4H-SiC, interstitial W (W_i), 4H polytype, charge +1, spin 1/2, about C3v symmetry, nucleus: W with 6 C at 2.19 to 2.31 Å and 6 Si at 2.21 to 2.55 Å, part of the defect and with the most spin by hybrid DFT (HSE06) (remark: transition-metal guests' couplings missed their lab check; the orbital term is left out, and may be large; the isotropic part lacks core polarization; in a test radical the isotropic part was over 25% off the all-electron value) -> axial hyperfine parameter b for ¹⁸³W (with A∥ = a + 2b) 17.6 MHz